Calculations on CdInSbTe (space group Pca2_1) with r2SCAN+rVV10 yield a shear modulus of 17 GPa and an E of 45 GPa.